We ran optB88-vdW//rev-vdW-DF2 on the reaction HCOOH* → HCOO* + H* on Mo(321) precovered with 1.8 acac per nm² (1.67 nm² cell, acac: acetylacetonate) (remark: the same calculation in rev-vdW-DF2 missed its lab check on clean surfaces' barriers; the layer has a lower arrangement that the search missed; the clean surface's cell may differ in width) and found that its transition-state destabilization relative to the clean surface, both energies referenced to the gas (positive = less stable) is -0.15 eV.
We ran r2SCAN+rVV10//rev-vdW-DF2 on the reaction Ir(hfac)(CO)2* → Ir(CO)2* + hfac* on Ir(111) precovered with 5.6 NH per nm² (1.61 nm² cell, hfac: hexafluoroacetylacetonate) (remark: the same calculation in rev-vdW-DF2 missed its lab check on clean surfaces' barriers; the layer has a lower arrangement that the search missed; the barrier may be too high, as the path starts above the reactants' lowest state; counts from the reactant's rearranged layer; the top may be too high, as its layer is in a higher form than the reactant's; the search may have missed a lower arrangement of the layer; the clean surface's value is doubtful) and found that its transition-state destabilization relative to the clean surface, both energies referenced to the gas (positive = less stable) is 0.95 eV.
We ran rev-vdW-DF2 on the reaction Rh(hfac)(CO)2* → Rh(CO)2* + hfac* on Rh(211) precovered with 10.1 H per nm² (1.78 nm² cell, hfac: hexafluoroacetylacetonate) (remark: this method missed its lab check on clean surfaces' barriers; the barrier may be far too high, as the path may not begin at the reactant's lowest pose; DFT didn't follow the whole path; it binds differently on the clean surface; the clean surface's value is doubtful) and found that its transition-state destabilization relative to the clean surface, both energies referenced to the gas (positive = less stable) is 1.45 eV.
We ran optB88-vdW//rev-vdW-DF2 on the reaction N2H4* → 2 NH2* on Ru(10-15) precovered with 1.2 dmbd per nm² (1.69 nm² cell, dmbd: 2,3-dimethylbutadiene) (remark: the same calculation in rev-vdW-DF2 missed its lab check on clean surfaces' barriers; the clean surface's cell may differ in width) and found that its transition-state destabilization relative to the clean surface, both energies referenced to the gas (positive = less stable) is 0.28 eV.